DFT results

We ran r2SCAN+rVV10 on a surface Zr atom (bonded to 6 O, and to O of the adsorbate; 1.2 Å below the adsorbate-free surface's top heavy atom) beside adsorbed atomic O on hydroxylated monoclinic ZrO2(-111) surface (4.5 bridging OH/nm²) (surface coverage 0.75 nm⁻²) (remark: a bond of the surface opens) and found that its shortest bond length Zr-O is 2.09 Å, its longest bond length Zr-O is 2.33 Å and its bond length Zr-O (to the adsorbate) is 2.29 Å.